Simulation summary

Q: What does HSE06 give for an O vacancy near the interface of Al2O3 on In-terminated InP(001) (3.3 Å into the amorphous Al2O3 from interface 2, the lower cation-terminated (001) face of InP against Al2O3, at a site bonded to 3 Al) (remark: one site in one model; this method missed its lab check)?
A: The isotropic Al-27 hyperfine coupling of the atom with the most spin (charge state +1) is 342.1 MHz.